Simulation summary

the CH3CH(CH3)OH* → CH3C(CH3)OH* + H* step on the (0001) facet of Ru precovered with 2.9 TMM per nm² (1.02 nm² cell, tmm: trimethylenemethane) was studied in r2SCAN+rVV10//rev-vdW-DF2 (remark: the same calculation in rev-vdW-DF2 missed its lab check on clean surfaces' barriers), where its intrinsic activation energy of the surface step, from the adsorbed reactant equals 1.13 eV and its transition-state energy referenced to the vapour-phase reactant equals 0.73 eV. the aqueous cleavage of the In-O bond of InCl2(H2O)-OIn(OH)2(H2O) (a cluster model of In2O3) by H3PO4 (3 further explicit waters, etchant at 1 mol/L, a path on which the metal first binds the new group) was studied in ωB97M-V/SMD//B3LYP-D4 (remark: this method missed its lab check; includes the metal's uptake of water; the metal may hold too few waters; forms with a further bridge, which can be much lower, were left out), where its electronic energy of the reactant complex relative to the isolated reactants equals -149.7 kJ mol⁻¹, its electronic energy of the first transition state (In–O bond formation with hydrogen transfer) with respect to the isolated reactants equals -152.1 kJ mol⁻¹, its Eel(intermediate) − Eel(separated reactants) with the bond intact and a new non-H2O ligand on the metal equals -187.2 kJ mol⁻¹, its electronic energy of the second transition state (In–O bond breaking with hydrogen transfer) with respect to the isolated reactants equals -151.1 kJ mol⁻¹ and its electronic energy of the post-reactive complex measured from the reactants at infinite separation equals -172.1 kJ mol⁻¹. A C atom (bonded to 3 H and C; one of 2 alike) of intact adsorbed acetone on distorted form of the adsorbate-free c-TaN(100) surface (0.65 nm⁻² coverage) was studied in r2SCAN ΔSCF on r2SCAN+rVV10 geometries (remark: its lab check passed, but had no case like this; the thin slab distorts; the surface is metastable, as it has a lower form; the slab is probably too thin, so it may be 0.4 eV off), where its C 1s BE (vs. EF, one-point calibration to experiment) equals 284.77 eV. Within PBEsol on HSE06 geometries, Be on Si's site next to Sc on Si's site in 4H-SiC in P63mc (4H polytype, charge -2, spin 1/2, on the hexagonal site of Si and the quasi-cubic site of Si, about Cs symmetry, nucleus: C with 3 Si at 1.84 Å and 1 Be at 1.87 Å, 2.93 Å from the atom with the most spin, mean of 2 alike) is found to have a carbon-13 contact hyperfine coupling of 13.3 MHz, a b(¹³C) (where A∥ = a + 2b) of 4.57 MHz and a spin-up minus spin-down electron count in the atom's Voronoi cell of 0.045 electrons. Be on In's site next to P on In's site in zinc-blende InP in F-43m (charge -1, Cs symmetry) was studied in PBEsol at r2SCAN's lattice (remark: further local modes may be missing; the cell may be too small), where its average Be–P bond length (4 bonds of the defect Be, 64-site supercell, single k-point) equals 2.237 angstrom and its average distance between the defect P atom and 3 neighboring P atoms (64-site supercell, single k-point) equals 2.366 angstrom. Within rev-vdW-DF2 on r2SCAN+rVV10 geometries, the reaction Mg-O + NH3 → Mg-NH2 + H-O of one molecule with one Mg-O bond in amorphous MgSiO3 network (attack at Mg in 4-fold O coordination, breaking a typical 1.96 Å bond to O, which has 1 Si and 3 Mg nearest neighbors and bond angles of 90°, 95° and 156° with that bond) (remark: barely checked against measurements; a learned potential made the glass; other bonds change too; probably about 0.2 eV too low, to judge by coupled cluster on molecules; the search is unsure in glasses with a metal; the attacked bond doesn't fully break) is found to have an energy of the activated complex relative to the free gas and the bare glass of 2.22 eV and an ETS − E(lowest state of the molecule beside the bond) of 1.34 eV. The band of the O-H stretch of hydrogen-bonded OH bonded to Ga and In (the higher in wavenumber of 2 such; one mode per cell) at the reacting site after the step O-H* + O-WF5* → (O)2WF4* + HF (earlier: WF6 binds at O-H and loses F as HF) on a-InGaZnO4 surface at a coverage of 6.9 OH/nm² (1.2 nm² surface cell) was studied in r2SCAN+rVV10 (remark: such values missed their lab check in r2SCAN+rVV10; one small patch, and a learned potential made the glass; the product may have lower forms), where its harmonic frequency equals 3576 cm⁻¹ and its harmonic wavenumber after deuteration (H → D) equals 2605 cm⁻¹. An H atom (neighbours Ga at 1.55 Å (which has 3 O); nearest O at 2.40 and 2.58 Å) at an O vacancy holding one H (charge 0; as H on metal; the missing O was bonded to 2 Ga and 1 Zn; nearest metals Ga at 1.7 Å, Zn at 2.0 Å, Ga at 2.3 Å, Zn at 3.2 Å and Ga at 3.3 Å) in amorphous In-Ga-Zn-O (In:Ga:Zn = 1:3:6) was studied in HSE06 on r2SCAN geometries (remark: a learned potential made the glass; this form is never the stable one in HSE06), where its spin-up minus spin-down s-electron count in the atomic PAW sphere equals 0.001 electrons. Within r2SCAN on HSE06 geometries, the (W_Hf + Si_Hf) complex in monoclinic hafnia in No. 14 (charge -1, spin 1/2, about C1 symmetry, nucleus: Si with 3 O at 1.67 to 1.70 Å, part of the defect, 4.2 Å from the atom with the most spin) (remark: may be spin-contaminated; the isotropic part lacks core polarization) is found to have a ²⁹Si isotropic hyperfine coupling constant of 1729 MHz and an anisotropic ²⁹Si hyperfine constant b (A∥ = a + 2b) of 58.4 MHz. Within r2SCAN+rVV10, the band of the O-H stretch of weakly hydrogen-bonded OH bonded to Si (one mode per cell) at the reacting site after the step O-Hf(OMe)3* + H2S → O-Hf(OMe)2(SH)* + MeOH (earlier: Hf(OMe)4 monomer binds at O-H and loses OMe as MeOH) on α-cristobalite SiO2(101) with a single-silanol density of 4.9 nm⁻² (1.6 nm² surface cell) (remark: such values missed their lab check in r2SCAN+rVV10; the product may have lower forms; rough for a hydrogen-bonded group) is found to have a ν_anh (Morse estimate) of 3433 cm⁻¹. Within PBEsol on r2SCAN geometries, Sn on Si's site in RuSi in Pm-3m (remark: not checked against measurements) is found to have a defect formation energy of dissolved Sn, chemical potentials fixed by bulk Sn and bulk Si of 2.37 eV. Within HSE06-D3(BJ)//r2SCAN+rVV10, the ligand transfer F* + Ga(CH3)3 → CH3* + GaF(CH3)2, which hands CH3 to a top Li atom (originally bonded to 5 F) on LiF (100) surface (1.18 nm² supercell) (remark: r2SCAN+rVV10 missed its lab check on barriers; no saddle was found; the ligand ends on another atom) is found to have an E(TS) − E(adsorbed state) of 3.13 eV.